Relaxed structures from a DFT study of Co(tmeda)Cl2 adsorbed on Co/Si-terminated CoSi(100) precovered with 20.5 Co per nm²

They can include metastable forms and reference structures, such as a clean host or a free molecule. Learned potentials proposed many of the starting structures, and made any amorphous part.

A slab (C6Cl2Co97H16N2Si64, net moment 56.1 μB), relaxed in rev-vdW-DF2 with the first 64 atoms held:
187
Lattice="12.4992 0 0 0 12.4992 0 0 0 30" pbc="T T F"
Co 0 2.219 6
Co 6.25 2.219 6
Co 3.125 5.344 6
Co 9.374 5.344 6
Co 0 8.469 6
Co 6.25 8.469 6
Co 3.125 11.594 6
Co 9.374 11.594 6
Si 0.983 0 6.055
Si 7.232 0 6.055
Si 4.107 3.125 6.055
Si 10.357 3.125 6.055
Si 0.983 6.25 6.055
Si 7.232 6.25 6.055
Si 4.107 9.374 6.055
Si 10.357 9.374 6.055
Si 4.687 0.58 6.874
Si 10.937 0.58 6.874
Co 2.468 1.562 6.929
Co 8.718 1.562 6.929
Si 1.562 3.704 6.874
Si 7.812 3.704 6.874
Co 5.593 4.687 6.929
Co 11.842 4.687 6.929
Si 4.687 6.829 6.874
Si 10.937 6.829 6.874
Co 2.468 7.812 6.929
Co 8.718 7.812 6.929
Si 1.562 9.954 6.874
Si 7.812 9.954 6.874
Co 5.593 10.937 6.929
Co 11.842 10.937 6.929
Co 4.687 2.468 8.21
Co 10.937 2.468 8.21
Co 1.562 5.593 8.21
Co 7.812 5.593 8.21
Co 4.687 8.718 8.21
Co 10.937 8.718 8.21
Co 1.562 11.842 8.21
Co 7.812 11.842 8.21
Si 0.58 1.562 8.264
Si 6.829 1.562 8.264
Si 3.704 4.687 8.264
Si 9.954 4.687 8.264
Si 0.58 7.812 8.264
Si 6.829 7.812 8.264
Si 3.704 10.937 8.264
Si 9.954 10.937 8.264
Co 5.344 0 9.139
Co 11.594 0 9.139
Si 3.125 0.983 9.084
Si 9.374 0.983 9.084
Co 2.219 3.125 9.139
Co 8.469 3.125 9.139
Si 0 4.107 9.084
Si 6.25 4.107 9.084
Co 5.344 6.25 9.139
Co 11.594 6.25 9.139
Si 3.125 7.232 9.084
Si 9.374 7.232 9.084
Co 2.219 9.374 9.139
Co 8.469 9.374 9.139
Si 0 10.357 9.084
Si 6.25 10.357 9.084
Co 0.003 2.213 10.425
Co 6.248 2.211 10.427
Co 3.131 5.341 10.421
Co 9.377 5.339 10.423
Co 0.005 8.467 10.425
Co 6.254 8.464 10.423
Co 3.125 11.589 10.426
Co 9.381 11.588 10.422
Si 4.115 3.123 10.479
Si 10.363 3.123 10.473
Si 0.991 6.249 10.469
Si 7.239 6.246 10.474
Si 4.114 9.373 10.472
Si 10.368 9.376 10.476
Si 0.988 12.494 10.48
Si 7.24 12.494 10.468
Si 4.673 0.575 11.3
Si 10.93 0.569 11.3
Co 2.483 1.556 11.346
Co 8.726 1.553 11.342
Si 1.551 3.696 11.295
Si 7.797 3.696 11.297
Co 5.607 4.68 11.348
Co 11.85 4.681 11.344
Si 4.68 6.819 11.298
Si 10.927 6.824 11.292
Co 2.481 7.811 11.344
Co 8.73 7.807 11.342
Si 1.547 9.95 11.31
Si 7.803 9.946 11.293
Co 5.603 10.933 11.345
Co 11.86 10.929 11.36
Co 4.708 2.469 12.632
Co 10.949 2.465 12.61
Co 1.581 5.59 12.595
Co 7.829 5.584 12.609
Co 4.71 8.712 12.605
Co 10.965 8.712 12.612
Co 1.575 11.838 12.627
Co 7.833 11.832 12.602
Si 0.605 1.508 12.697
Si 6.85 1.498 12.693
Si 3.732 4.64 12.7
Si 9.975 4.635 12.707
Si 0.612 7.768 12.695
Si 6.853 7.758 12.698
Si 3.727 10.885 12.697
Si 9.983 10.886 12.705
Co 5.276 -0.001 13.515
Si 9.399 1.005 13.549
Co 2.178 3.139 13.496
Co 8.415 3.118 13.493
Co 5.289 6.246 13.508
Co 11.538 6.251 13.493
Si 9.404 7.277 13.549
Co 2.17 9.397 13.52
Co 8.414 9.38 13.5
Co 11.536 12.495 13.503
Si 3.159 1.044 13.574
Si 0.029 4.14 13.56
Si 6.27 4.154 13.595
Si 3.15 7.278 13.552
Si 6.278 10.392 13.557
Si 0.032 10.42 13.653
Co 0.063 2.201 14.783
Co 6.322 2.183 14.761
Co 3.196 5.358 14.794
Co 9.435 5.381 14.803
Co 0.089 8.445 14.772
Co 6.328 8.467 14.8
Co 3.161 11.612 14.802
Co 9.438 11.582 14.814
Co 10.291 3.069 15.002
Co 0.927 6.172 14.979
Co 7.176 6.184 14.999
Co 4.06 9.295 14.994
Co 10.329 9.313 14.976
Co 7.174 12.414 14.991
Co 4.036 3.027 15.056
Co 0.887 12.394 15.052
Co 2.276 1.599 15.619
Co 8.596 1.592 15.606
Co 11.703 4.745 15.62
Co 2.36 7.828 15.618
Co 8.61 7.878 15.612
Co 5.465 10.972 15.616
Co 10.898 0.785 15.667
Co 1.524 3.926 15.663
Co 7.866 3.88 15.679
Co 5.497 4.763 15.7
Co 4.687 7.031 15.693
Co 10.952 7.03 15.69
Co 7.799 10.147 15.704
Co 4.651 0.713 15.779
Co 1.629 10.116 15.813
Co 11.678 10.987 15.804
Co 2.583 12.297 17.057
Cl 4.98 3.14 17.226
Cl 0.23 10.093 17.625
H 0.996 2.888 17.797
H 4.447 9.755 17.875
H 12.127 0.954 17.981
H 5.589 11.789 18.159
H 2.669 2.906 18.452
C 1.639 2.577 18.639
H 2.846 9.492 18.606
C 3.809 10.002 18.735
N 1.578 1.108 18.771
N 3.599 11.465 18.797
C 0.155 0.74 18.924
H 4.845 0.702 18.929
C 4.922 12.108 18.974
H 0.048 12.172 19.137
H 1.254 3.064 19.557
H 12.195 1.333 19.739
H 4.296 9.648 19.665
H 1.829 11.123 19.862
H 5.367 11.808 19.943
C 2.331 0.723 19.986
H 3.228 1.357 20.043
C 2.721 11.762 19.954
H 1.731 0.935 20.893
H 3.235 11.487 20.897

A slab (C6Cl2Co97H16N2Si64, net moment 56.1 μB), relaxed in rev-vdW-DF2 with the first 64 atoms held:
187
Lattice="12.4992 0 0 0 12.4992 0 0 0 30" pbc="T T F"
Co 0 2.219 6
Co 6.25 2.219 6
Co 3.125 5.344 6
Co 9.374 5.344 6
Co 0 8.469 6
Co 6.25 8.469 6
Co 3.125 11.594 6
Co 9.374 11.594 6
Si 0.983 0 6.055
Si 7.232 0 6.055
Si 4.107 3.125 6.055
Si 10.357 3.125 6.055
Si 0.983 6.25 6.055
Si 7.232 6.25 6.055
Si 4.107 9.374 6.055
Si 10.357 9.374 6.055
Si 4.687 0.58 6.874
Si 10.937 0.58 6.874
Co 2.468 1.562 6.929
Co 8.718 1.562 6.929
Si 1.562 3.704 6.874
Si 7.812 3.704 6.874
Co 5.593 4.687 6.929
Co 11.842 4.687 6.929
Si 4.687 6.829 6.874
Si 10.937 6.829 6.874
Co 2.468 7.812 6.929
Co 8.718 7.812 6.929
Si 1.562 9.954 6.874
Si 7.812 9.954 6.874
Co 5.593 10.937 6.929
Co 11.842 10.937 6.929
Co 4.687 2.468 8.21
Co 10.937 2.468 8.21
Co 1.562 5.593 8.21
Co 7.812 5.593 8.21
Co 4.687 8.718 8.21
Co 10.937 8.718 8.21
Co 1.562 11.842 8.21
Co 7.812 11.842 8.21
Si 0.58 1.562 8.264
Si 6.829 1.562 8.264
Si 3.704 4.687 8.264
Si 9.954 4.687 8.264
Si 0.58 7.812 8.264
Si 6.829 7.812 8.264
Si 3.704 10.937 8.264
Si 9.954 10.937 8.264
Co 5.344 0 9.139
Co 11.594 0 9.139
Si 3.125 0.983 9.084
Si 9.374 0.983 9.084
Co 2.219 3.125 9.139
Co 8.469 3.125 9.139
Si 0 4.107 9.084
Si 6.25 4.107 9.084
Co 5.344 6.25 9.139
Co 11.594 6.25 9.139
Si 3.125 7.232 9.084
Si 9.374 7.232 9.084
Co 2.219 9.374 9.139
Co 8.469 9.374 9.139
Si 0 10.357 9.084
Si 6.25 10.357 9.084
Co 0.003 2.214 10.423
Co 6.255 2.216 10.423
Co 3.13 5.342 10.425
Co 9.378 5.338 10.423
Co 0.007 8.464 10.421
Co 6.25 8.464 10.426
Co 3.129 11.589 10.425
Co 9.373 11.586 10.427
Si 4.115 3.124 10.47
Si 10.364 3.121 10.473
Si 7.239 6.248 10.472
Si 0.993 6.251 10.475
Si 4.114 9.371 10.479
Si 10.364 9.37 10.468
Si 0.989 12.497 10.473
Si 7.239 12.498 10.48
Si 4.677 0.571 11.298
Si 10.922 0.571 11.296
Co 2.476 1.556 11.345
Co 8.731 1.555 11.349
Si 1.553 3.698 11.293
Si 7.803 3.695 11.299
Co 5.606 4.687 11.346
Co 11.855 4.681 11.341
Si 4.673 6.824 11.309
Si 10.927 6.82 11.291
Co 8.729 7.807 11.345
Si 1.556 9.944 11.299
Si 7.797 9.95 11.301
Co 5.609 10.932 11.348
Co 11.85 10.928 11.342
Co 2.485 7.804 11.358
Co 4.705 2.465 12.599
Co 10.957 2.46 12.607
Co 1.591 5.587 12.611
Co 7.833 5.587 12.607
Co 4.7 8.713 12.623
Co 10.956 8.706 12.6
Co 1.577 11.839 12.609
Co 7.831 11.844 12.634
Si 0.602 1.511 12.708
Si 6.855 1.515 12.703
Si 3.738 4.644 12.697
Si 9.976 4.633 12.694
Si 0.608 7.761 12.702
Si 6.851 7.759 12.69
Si 3.73 10.882 12.699
Si 9.974 10.874 12.696
Co 5.303 0.01 13.504
Co 2.166 3.127 13.495
Co 8.412 3.124 13.509
Si 0.03 4.152 13.549
Co 5.296 6.274 13.523
Co 11.538 6.254 13.495
Co 2.162 9.371 13.504
Co 8.401 9.373 13.511
Si 0.024 10.38 13.545
Co 11.54 12.494 13.492
Si 3.154 1.015 13.561
Si 9.397 1.032 13.588
Si 6.273 4.154 13.556
Si 3.156 7.294 13.643
Si 9.4 7.268 13.565
Si 6.283 10.42 13.583
Co 6.321 2.232 14.799
Co 0.066 2.257 14.806
Co 3.213 5.323 14.775
Co 9.452 5.336 14.796
Co 0.061 8.458 14.806
Co 6.289 8.483 14.788
Co 3.191 11.577 14.789
Co 9.445 11.569 14.761
Co 4.052 3.049 14.984
Co 10.307 3.06 14.992
Co 0.95 6.183 14.971
Co 7.187 6.169 15.002
Co 4.024 9.267 15.043
Co 10.296 9.295 14.986
Co 0.918 12.446 14.998
Co 7.15 12.405 15.067
Co 2.336 1.616 15.625
Co 5.482 4.71 15.621
Co 11.735 4.752 15.613
Co 8.574 7.863 15.622
Co 5.402 10.96 15.649
Co 11.722 10.967 15.601
Co 4.649 0.792 15.672
Co 10.997 0.757 15.681
Co 8.627 1.642 15.689
Co 1.581 3.904 15.691
Co 7.81 3.908 15.697
Co 10.919 7.025 15.687
Co 1.521 10.162 15.663
Co 4.746 7.004 15.819
Co 2.296 7.868 15.777
Co 7.773 10.1 15.772
Co 5.798 9.103 17.072
Cl 8.162 0.017 17.209
Cl 3.298 6.992 17.614
H 3.075 11.035 17.776
H 8.777 7.754 17.89
H 6.903 6.279 18.003
H 5.091 12.148 18.102
H 2.78 9.414 18.474
H 8.68 9.412 18.553
C 3.281 10.376 18.632
C 8.395 8.366 18.728
N 4.74 10.172 18.748
N 6.927 8.235 18.812
C 6.605 6.793 18.928
H 6.449 11.437 18.984
C 5.357 11.5 18.952
H 5.528 6.649 19.069
H 2.891 10.85 19.553
H 8.872 7.996 19.657
H 7.151 6.354 19.786
H 4.38 8.4 19.803
C 4.995 9.304 19.922
H 4.982 11.959 19.888
C 6.462 8.949 20.026
H 7.068 9.859 20.138
H 4.668 9.816 20.849
H 6.642 8.33 20.926

A slab (C6Cl2Co97H16N2Si64, net moment 56 μB), relaxed in rev-vdW-DF2 with the first 64 atoms held:
187
Lattice="12.4992 0 0 0 12.4992 0 0 0 30" pbc="T T F"
Co 0 2.219 6
Co 6.25 2.219 6
Co 3.125 5.344 6
Co 9.374 5.344 6
Co 0 8.469 6
Co 6.25 8.469 6
Co 3.125 11.594 6
Co 9.374 11.594 6
Si 0.983 0 6.055
Si 7.232 0 6.055
Si 4.107 3.125 6.055
Si 10.357 3.125 6.055
Si 0.983 6.25 6.055
Si 7.232 6.25 6.055
Si 4.107 9.374 6.055
Si 10.357 9.374 6.055
Si 4.687 0.58 6.874
Si 10.937 0.58 6.874
Co 2.468 1.562 6.929
Co 8.718 1.562 6.929
Si 1.562 3.704 6.874
Si 7.812 3.704 6.874
Co 5.593 4.687 6.929
Co 11.842 4.687 6.929
Si 4.687 6.829 6.874
Si 10.937 6.829 6.874
Co 2.468 7.812 6.929
Co 8.718 7.812 6.929
Si 1.562 9.954 6.874
Si 7.812 9.954 6.874
Co 5.593 10.937 6.929
Co 11.842 10.937 6.929
Co 4.687 2.468 8.21
Co 10.937 2.468 8.21
Co 1.562 5.593 8.21
Co 7.812 5.593 8.21
Co 4.687 8.718 8.21
Co 10.937 8.718 8.21
Co 1.562 11.842 8.21
Co 7.812 11.842 8.21
Si 0.58 1.562 8.264
Si 6.829 1.562 8.264
Si 3.704 4.687 8.264
Si 9.954 4.687 8.264
Si 0.58 7.812 8.264
Si 6.829 7.812 8.264
Si 3.704 10.937 8.264
Si 9.954 10.937 8.264
Co 5.344 0 9.139
Co 11.594 0 9.139
Si 3.125 0.983 9.084
Si 9.374 0.983 9.084
Co 2.219 3.125 9.139
Co 8.469 3.125 9.139
Si 0 4.107 9.084
Si 6.25 4.107 9.084
Co 5.344 6.25 9.139
Co 11.594 6.25 9.139
Si 3.125 7.232 9.084
Si 9.374 7.232 9.084
Co 2.219 9.374 9.139
Co 8.469 9.374 9.139
Si 0 10.357 9.084
Si 6.25 10.357 9.084
Co 0.006 2.212 10.422
Co 6.253 2.215 10.424
Co 3.129 5.341 10.424
Co 9.377 5.34 10.424
Co 0.004 8.464 10.421
Co 6.257 8.469 10.424
Co 3.128 11.588 10.424
Co 9.378 11.588 10.425
Si 4.115 3.126 10.472
Si 10.365 3.121 10.467
Si 0.989 6.248 10.472
Si 7.241 6.255 10.475
Si 4.114 9.374 10.472
Si 10.364 9.371 10.475
Si 0.988 12.493 10.473
Si 7.24 12.497 10.476
Si 4.678 0.575 11.293
Si 10.925 0.565 11.302
Co 2.48 1.555 11.344
Si 1.555 3.698 11.294
Si 7.799 3.702 11.29
Co 5.602 4.689 11.343
Co 11.857 4.682 11.343
Si 4.678 6.827 11.294
Si 10.922 6.82 11.304
Co 2.478 7.807 11.343
Si 1.544 9.944 11.298
Si 7.808 9.947 11.307
Co 5.605 10.932 11.345
Co 8.728 1.557 11.35
Co 8.73 7.807 11.357
Co 11.85 10.93 11.357
Co 4.705 2.469 12.607
Co 10.959 2.46 12.593
Co 1.586 5.59 12.608
Co 7.836 5.595 12.61
Co 4.708 8.716 12.607
Co 10.96 8.708 12.602
Co 1.577 11.828 12.607
Co 7.827 11.842 12.618
Si 0.601 1.504 12.689
Si 6.85 1.516 12.707
Si 3.727 4.642 12.708
Si 9.984 4.639 12.685
Si 0.599 7.763 12.7
Si 6.861 7.773 12.711
Si 3.725 10.883 12.701
Si 9.977 10.88 12.709
Co 5.289 0.003 13.498
Co 11.529 0.011 13.533
Co 2.164 3.125 13.498
Co 8.401 3.138 13.488
Co 5.285 6.266 13.505
Co 11.546 6.256 13.515
Co 2.156 9.373 13.5
Co 8.428 9.38 13.52
Si 3.158 1.024 13.555
Si 9.401 1.029 13.575
Si 0.033 4.146 13.552
Si 6.273 4.165 13.55
Si 3.15 7.274 13.557
Si 9.411 7.307 13.633
Si 0.004 10.397 13.613
Si 6.271 10.387 13.555
Co 9.449 5.332 14.746
Co 0.071 2.21 14.781
Co 6.297 2.265 14.799
Co 3.193 5.36 14.813
Co 0.071 8.439 14.815
Co 6.316 8.467 14.814
Co 3.204 11.61 14.802
Co 9.441 11.6 14.796
Co 10.301 3.066 14.946
Co 0.969 12.427 14.944
Co 4.048 3.075 15.001
Co 0.919 6.176 15.013
Co 7.205 6.216 14.973
Co 4.047 9.315 14.998
Co 10.364 9.268 15.024
Co 7.163 12.473 15.003
Co 2.358 1.613 15.619
Co 8.559 1.665 15.622
Co 11.754 4.668 15.624
Co 5.481 4.77 15.609
Co 2.362 7.835 15.631
Co 5.467 10.993 15.618
Co 4.702 0.782 15.701
Co 10.86 0.884 15.735
Co 1.573 3.888 15.701
Co 7.811 3.926 15.681
Co 4.689 7.041 15.709
Co 1.593 10.127 15.687
Co 7.756 10.218 15.676
Co 11.768 11.022 15.747
Co 10.979 6.924 15.79
Co 8.588 7.929 15.77
Co 9.684 10.329 16.974
Cl 9.473 6.771 17.509
Cl 11.184 12.254 17.632
H 1.368 9.779 18.231
H 6.814 10.063 18.179
H 0.295 7.646 18.311
H 7.62 8.502 18.492
H 7.938 12.135 18.618
C 7.485 9.524 18.864
N 8.796 10.225 18.929
H 0.614 11.207 18.994
N 11.963 9.428 19.054
C 0.749 10.122 19.081
H 11.289 7.422 19.216
C 12.221 7.994 19.184
C 8.511 11.607 19.393
H 9.439 12.158 19.574
H 9.572 8.431 19.683
H 7.024 9.496 19.871
C 9.619 9.496 19.946
H 1.315 9.903 20.014
H 0.308 7.774 20.105
C 11.074 9.928 20.101
H 11.15 11.026 20.12
H 7.918 11.573 20.325
H 9.112 9.614 20.925
H 11.413 9.578 21.105

A slab (C6Cl2Co97H16N2Si64, net moment 55.8 μB), relaxed in rev-vdW-DF2 with the first 64 atoms held:
187
Lattice="12.4992 0 0 0 12.4992 0 0 0 30" pbc="T T F"
Co 0 2.219 6
Co 6.25 2.219 6
Co 3.125 5.344 6
Co 9.374 5.344 6
Co 0 8.469 6
Co 6.25 8.469 6
Co 3.125 11.594 6
Co 9.374 11.594 6
Si 0.983 0 6.055
Si 7.232 0 6.055
Si 4.107 3.125 6.055
Si 10.357 3.125 6.055
Si 0.983 6.25 6.055
Si 7.232 6.25 6.055
Si 4.107 9.374 6.055
Si 10.357 9.374 6.055
Si 4.687 0.58 6.874
Si 10.937 0.58 6.874
Co 2.468 1.562 6.929
Co 8.718 1.562 6.929
Si 1.562 3.704 6.874
Si 7.812 3.704 6.874
Co 5.593 4.687 6.929
Co 11.842 4.687 6.929
Si 4.687 6.829 6.874
Si 10.937 6.829 6.874
Co 2.468 7.812 6.929
Co 8.718 7.812 6.929
Si 1.562 9.954 6.874
Si 7.812 9.954 6.874
Co 5.593 10.937 6.929
Co 11.842 10.937 6.929
Co 4.687 2.468 8.21
Co 10.937 2.468 8.21
Co 1.562 5.593 8.21
Co 7.812 5.593 8.21
Co 4.687 8.718 8.21
Co 10.937 8.718 8.21
Co 1.562 11.842 8.21
Co 7.812 11.842 8.21
Si 0.58 1.562 8.264
Si 6.829 1.562 8.264
Si 3.704 4.687 8.264
Si 9.954 4.687 8.264
Si 0.58 7.812 8.264
Si 6.829 7.812 8.264
Si 3.704 10.937 8.264
Si 9.954 10.937 8.264
Co 5.344 0 9.139
Co 11.594 0 9.139
Si 3.125 0.983 9.084
Si 9.374 0.983 9.084
Co 2.219 3.125 9.139
Co 8.469 3.125 9.139
Si 0 4.107 9.084
Si 6.25 4.107 9.084
Co 5.344 6.25 9.139
Co 11.594 6.25 9.139
Si 3.125 7.232 9.084
Si 9.374 7.232 9.084
Co 2.219 9.374 9.139
Co 8.469 9.374 9.139
Si 0 10.357 9.084
Si 6.25 10.357 9.084
Co 0.005 2.218 10.423
Co 6.255 2.217 10.422
Co 3.131 5.34 10.424
Co 9.378 5.341 10.428
Co 0.003 8.463 10.422
Co 6.25 8.461 10.425
Co 3.127 11.588 10.423
Co 9.378 11.588 10.421
Si 0.989 0 10.471
Si 4.118 3.127 10.472
Si 10.365 3.129 10.473
Si 0.993 6.249 10.477
Si 7.237 6.244 10.478
Si 4.111 9.367 10.477
Si 10.364 9.373 10.472
Si 7.239 12.496 10.468
Si 4.675 0.571 11.292
Si 10.928 0.576 11.291
Co 2.478 1.561 11.34
Co 8.735 1.557 11.337
Si 1.553 3.703 11.296
Si 7.803 3.701 11.304
Co 11.854 4.689 11.349
Si 4.675 6.814 11.312
Si 10.928 6.825 11.297
Co 8.726 7.806 11.344
Si 1.55 9.946 11.295
Si 7.797 9.944 11.291
Co 5.595 10.927 11.349
Co 11.85 10.932 11.341
Co 5.613 4.68 11.359
Co 2.482 7.799 11.358
Co 4.716 2.459 12.601
Co 10.964 2.471 12.606
Co 1.595 5.589 12.619
Co 7.83 5.594 12.625
Co 4.699 8.702 12.615
Co 10.952 8.715 12.61
Co 1.575 11.845 12.603
Co 7.829 11.833 12.598
Si 0.604 1.518 12.704
Si 6.862 1.512 12.679
Si 3.741 4.639 12.699
Si 9.98 4.644 12.715
Si 0.603 7.761 12.702
Si 6.846 7.752 12.701
Si 3.718 10.882 12.714
Si 9.974 10.888 12.7
Co 5.291 0.004 13.497
Co 11.534 0.005 13.493
Si 3.149 1.031 13.546
Si 9.406 1.026 13.546
Co 2.166 3.137 13.5
Co 8.432 3.127 13.497
Co 5.295 6.244 13.524
Co 11.54 6.263 13.515
Co 2.14 9.375 13.487
Co 8.41 9.373 13.492
Si 0.03 4.16 13.562
Si 6.298 4.163 13.622
Si 3.145 7.273 13.638
Si 9.401 7.27 13.554
Si 0.019 10.398 13.559
Si 6.273 10.387 13.556
Co 0.07 2.244 14.804
Co 6.348 2.189 14.758
Co 3.231 5.291 14.807
Co 9.415 5.365 14.817
Co 0.058 8.473 14.803
Co 6.32 8.466 14.803
Co 3.193 11.643 14.809
Co 9.449 11.615 14.804
Co 4.058 9.355 14.924
Co 4.088 3.021 14.963
Co 10.308 3.075 15.006
Co 0.98 6.206 14.995
Co 10.293 9.323 14.997
Co 7.184 12.421 14.983
Co 0.919 12.468 14.984
Co 7.129 6.185 15.069
Co 2.352 1.635 15.621
Co 8.645 1.558 15.625
Co 11.724 4.777 15.617
Co 8.605 7.854 15.612
Co 5.49 10.996 15.622
Co 11.716 11.005 15.625
Co 4.704 0.776 15.697
Co 10.964 0.783 15.705
Co 7.873 3.833 15.73
Co 1.552 3.917 15.69
Co 4.694 7.019 15.746
Co 10.936 7.041 15.708
Co 2.3 7.967 15.71
Co 7.83 10.142 15.684
Co 1.528 10.216 15.662
Co 5.452 4.679 15.773
Cl 6.624 3.911 17.627
Cl 3.611 7.798 17.594
Co 5.23 5.929 17.776
H 7.113 8.538 18.154
H 3.21 3.403 18.398
H 8.285 6.446 18.465
H 2.145 5.53 18.831
H 5.561 8.839 18.974
H 4.796 3.028 19.112
C 6.546 8.37 19.082
C 3.854 3.561 19.275
N 6.399 6.913 19.299
N 4.101 5.012 19.439
C 7.761 6.346 19.427
H 7.719 5.283 19.683
C 2.789 5.639 19.714
H 2.897 6.707 19.926
H 7.088 8.834 19.927
H 3.352 3.154 20.174
H 8.324 6.891 20.209
H 5.853 4.513 20.476
C 5.607 6.663 20.531
H 2.311 5.141 20.579
C 5.04 5.249 20.563
H 4.79 7.398 20.552
H 6.229 6.839 21.431
H 4.537 5.071 21.534
